am-SiO2 with a surface OH concentration of 4.1 per nm², Mo atom (in a molecule with no bond to the surface; bonded to 12 C) of intact adsorbed Mo(C6H6)2, adsorbed at a surface density of 0.69 × 10¹⁴ per cm²
functional: r2SCAN+rVV10
remark: one small patch, and a learned potential made the glass; the surface is metastable, as it has a lower form
shortest Mo-C bond distance: 2.27 angstrom
Mo-C bond length (max): 2.31 angstrom
height h above the top non-H atom of the adsorbate-free slab: 1.4 angstrom

pristine am-InGaZnO4 surface, Mo atom (bonded to 6 C) of intact adsorbed Mo(CO)6, adsorbed at a surface density of 0.86 × 10¹⁴ per cm²
functional: r2SCAN+rVV10
remark: one small patch, and a learned potential made the glass
shortest Mo-C bond distance: 2.01 angstrom
Mo-C bond length (max): 2.08 angstrom
height h above the top non-H atom of the adsorbate-free slab: 1.6 angstrom

Si3N4 (amorphous, 4.3 NH2 + 4.3 NH per nm²), Mo atom (in C6MoO6; bonded to 6 C) of reacted Mo(CO)6 (turned into C6H2MoNO6 (with NH2 from the slab, on Si)), adsorbed at a surface density of 0.86 × 10¹⁴ per cm²
functional: r2SCAN+rVV10
remark: one small patch, and a learned potential made the glass; the surface is metastable, as it has a lower form; other products may be lower
shortest Mo-C bond distance: 2.03 angstrom
Mo-C bond length (max): 2.19 angstrom
height h above the top non-H atom of the adsorbate-free slab: 2.1 angstrom

fluorinated monoclinic HfO2(-111) surface (18.3 F/nm²), Mo atom (bonded to 6 C) of intact adsorbed Mo(CO)6, adsorbed at a surface density of 0.76 × 10¹⁴ per cm²
functional: r2SCAN+rVV10
remark: the surface is metastable, as it has a lower form; a bond of the surface opens
shortest Mo-C bond distance: 1.99 angstrom
Mo-C bond length (max): 2.08 angstrom
height h above the top non-H atom of the adsorbate-free slab: 2.8 angstrom